r2SCAN+U+rVV10 predicts that MnMoO<sub>4</sub>·H<sub>2</sub>O (C2/c) has a theoretical bandgap energy of 2.47 eV.